Within PBE0-D3(BJ) on r2SCAN+rVV10 geometries, the reaction C=C + H2O → C(OH)-CH of one molecule with one C=C bond in a-C:H with 36 at.% H (modeled as C96H54) (at one 1.34 Å bond picked for a low transition state, with the attacked C bonded to 3 C, and the double bond's other C to 1 H and 2 C at angles of 116° and 128° to the bond) (remark: barely checked against measurements; the glass is a bond-switching model; probably about 0.2 eV too low, to judge by coupled cluster on molecules) is found to have a transition-state energy (relative to the free gas and the empty glass) of 1.69 eV and an activation barrier (from the molecule's lowest state beside the bond) of 2.00 eV.
Within HSE06, one N atom replacing one O atom in amorphous In-Ga-Zn oxide (In:Ga:Zn atomic ratio 5:1:3) (at an O site originally bonded to Ga at 1.79 Å, Zn at 1.88 Å, In at 2.10 Å) (remark: a learned potential made the glass; not checked against measurements, and a related check on crystals missed; a single hole may be bound too weakly; one site in one model) is found to have an effective correlation energy U of 0.11 eV.
the coherent Au/ZrN(100) film-substrate system, with Au strained to the bare substrate was studied in rev-vdW-DF2 (remark: the same calculation in r2SCAN+rVV10 missed its lab check on wetting), where its energy per atom to add monolayer 1 from the unstrained bulk metal (negative if it wets) equals 0.26 eV, its energy per atom to add monolayer 2 from the unstrained bulk metal equals 0.30 eV, its energy per atom to add monolayer 3 from the unstrained bulk metal equals -0.03 eV, its change in surface energy from the first monolayer, against the bulk metal equals 0.40 J/m² and its binding energy per atom of the first monolayer against free atoms (positive if bound) equals 3.11 eV.
Within r2SCAN+rVV10//rev-vdW-DF2, MoBr4/MoSi2(110) (tetragonal phase, Mo/Si-terminated) (remark: the same calculation in rev-vdW-DF2 missed its lab check on binding energies) is found to have a harmonic free energy of adsorption at 10 Pa (200 °C) of -3.97 eV, a harmonic free energy of adsorption at 10 Pa (300 °C) of -3.67 eV and a harmonic free energy of adsorption at 10 Pa (400 °C) of -3.38 eV.
Within r2SCAN ΔSCF on HSE06 geometries, an O atom (bonded to 2 Si at 1.63 to 1.68 Å with an angle of 121°; 3.3 Å from the defect's centre; 0.5 Å into the Si from the interface) at a Si dangling bond (backed by three Si, a model of the Pb1 centre) (charge 0; spin moment 1 μB; 1.1 Å into the Si from the interface) in a stack of SiO2 on Si(001) under 1.5% biaxial tension (remark: atoms' shifts narrowly missed their lab check; one small model of the interface; the mean of any spin-split line) is found to have a core-level O 1s binding-energy shift (relative to the same atom without the defect) of -0.02 eV.
a single gas-phase pair of neutral Ca and Pt atoms (lowest electronic state found, the interaction energy over the bare nuclei's repulsion) was studied in scalar-relativistic r2SCAN (remark: not checked against measurements; lacks spin-orbit coupling, which matters here), where its screening function (1 Å apart) equals 0.00639, its screening function (1.1 Å apart) equals 0.00435, its screening function (1.2 Å apart) equals 0.00292, its screening function (1.3 Å apart) equals 0.00190, its screening function (1.4 Å apart) equals 0.00118 and its screening function (1.5 Å apart) equals 0.000667.
the gas-phase reaction Ti(OEt)4 + H2S → Ti(OEt)3(SH) + EtOH was studied in ωB97M(2)//PBE0-D3(BJ) (remark: not checked against measurements), where its reaction enthalpy at 298 K equals 28.2 kJ/mol.
Within a collision-limit estimate on ωB97M(2)//PBE0-D3(BJ), the gas-phase reaction Ru(CO)4(CNMe) → Ru(CO)4 + CNMe (CNMe: methyl isocyanide) (remark: not checked against measurements) is found to have a log10 of an upper bound on the high-pressure rate constant in s⁻¹ (200 °C) of -0.4, a log10 of an upper bound on the high-pressure rate constant in s⁻¹ (300 °C) of 2.8 and a log10 of an upper bound on the high-pressure rate constant in s⁻¹ (400 °C) of 5.1.